Simulation summary

compound & symmetry & theory & result \\
\hline
Ba2AgCuAs2 & P-6m2 & rev-vdW-DF2 & volume 27.2 Å³/atom \\
tetragonal In2Se5 & I4/m & PBEsol & elastic Debye temperature 190.0 K \\